DFT results

optB88-vdW//rev-vdW-DF2 gives N(CH3)2(a) + N2H4(a) → HN(CH3)2(a) + NH2NH(a) on a Mo(110) surface (remark: not checked against measurements) a reaction energy with each species adsorbed separately of -0.53 eV. RPBE//rev-vdW-DF2 predicts that the reaction Rh(Cp)* + H* → Rh* + CpH* on Al/Rh-terminated RhAl(110) (remark: this method puts whole depositions too far uphill) has a reaction energy with each species adsorbed separately of 1.08 eV.